LiCa3 (space group Pm-3m) by r2SCAN (remark: doubtful: it includes the strain energy of another functional's geometry) -> energy of mixing from Ca and Li in the Fm-3m structure 57.49 meV/atom